Simulation summary

| Formula | Space group | Theory | Shortest distance from S to its first shell of neighbours [Å] | Longest distance from S to its first shell of neighbours [Å] |
|---|---|---|---|---|
| La$_{4}$As$_{2}$SSe$_{2}$ | C2/m, #12 | r2SCAN | 2.841 | 2.841 |